With r2SCAN meta-GGA, we obtain for Li7RhPbSi (space group Amm2, #38) a net magnetization of 0.00 μB per atom. Calculations on Hf6OsBi2 (space group P-62m, #189) with r2SCAN meta-GGA yield a net magnetization of 0.00 μB per atom. With r2SCAN meta-GGA, we obtain for Mg2GaSbO6 (space group R3, #146) a highest hole effective mass in any crystal direction of 3.75 m_0, an energy separation to the next band at the valence band maximum of 0.17 eV, a minimum CB to CB+1 separation ΔE_min around the CBM of 4.39 eV and a closest approach in energy of the top valence band to the next lower band around the VBM of 0.03 eV. With r2SCAN with independent particles and HSE06's gap, at long wavelengths, we obtain for Li3S2 (space group P21/c, #14) (gap: HSE06, wavelength: 330, thickness: 500) a static refractive index in the independent-particle approximation of 2.00 and a zero-frequency birefringence at the independent-particle level of 0.166. With DFT (PBEsol), we obtain for NbPtAu (space group Pmmn, #59) an atomic volume of 16.2 A^3/atom. With r2SCAN+rVV10, we obtain for Cs2CuPSe4 (space group C2, #5) a calculated density of 4.46 g/cm^3, an energy above the lowest-energy combination of other phases of 38 meV/atom and an E_coh of 3.28 eV per atom. With DFT (PBEsol), we obtain for NaAl5Ge (space group P4/nmm, #129) a calculated density of 3.01 g/cm^3 and an electronic density of states at the Fermi level N(EF) of 0.32 per eV per atom. Calculations on LaRu2AlGe (space group I4mm, #107) with r2SCAN meta-GGA yield a ΔHf of -0.65 eV per atom.